Calculated properties

Formula & Space group & Theory & Result \\
\hline
MgCu2GeTe3Se & Cm & HSE & atomic volume 27.0 Å³ per atom \\
TiV2RuN2 & Imm2 & GGA-PBEsol & min. optical phonon freq. at Γ (imag. as negative) 134.0 cm⁻¹ \\